DFT results

sX-LDA gives orthorhombic LuCuO3 (Pbcm) (+2.25% [010]/[001] shear strain) an energy at which optical absorption first reaches 10 per micrometre of 3.162 eV, a R at 589 nm of 20.29 %, a n(589 nm) of 2.639, an absorption index k at 589 nm of 0.000, a n(193 nm) of 1.592 and an absorption index k at 193 nm of 0.569.